{"formula": "NiHfAs2", "case": "(100) surface slab, ~10 Å thick, indexed on the ordered crystal's axes, outermost As replaced by Bi", "xc": "HSEsol", "D(E) averaged from about 0.2 eV below to about 0.2 eV above EF [states/eV per atom]": 0.444}
{"formula": "tetragonal RhPtNiAl3", "sg": "P4mm", "xc": "DFT (PBEsol)", "volume per atom [Å3/atom]": 13}
{"formula": "RhNiAl2", "case": "(110) film, about 12 Å thick, with Ti for the outermost Al", "xc": "DFT (PBEsol)", "E_vac − EF [eV]": 4.5}
{"formula": "Cd8SSeTe6", "sg": "R3m", "case": "neutral Cd interstitial, 48-atom cell", "xc": "HSE06 hybrid DFT", "calculated max. energy gap near EF [eV]": 0.428, "calculated occupied-unoccupied gap [eV]": 0.424}